DFT results

HfN4Ti4 (I4/m, #87), (001) surface, thickness t = 6.3 Å
functional: SevenNet-0 (machine-learned potential)
surface energy: 1.47 J/m2

NiRu4Y5 (P4/mmm, #123), (101) surface, thickness t = 13.2 Å
functional: MACE-MPA-0 (machine-learned potential)
surface energy: 1.60 J/m2